[PW91] spinel cadmium gallate in Fd-3m, neutral hydrogen at an interstitial site, 28-atom host supercell, chemical potentials taken from the elemental phases (remark: doubtful: it includes the strain energy of another functional's geometry): formation energy = 1.44 eV
[DFT (PBE)] Cd3S2Se in P3m1, neutral sulfur antisite on the selenium site, 24-atom host supercell, chemical potentials taken from the elemental phases: formation energy = -0.06 eV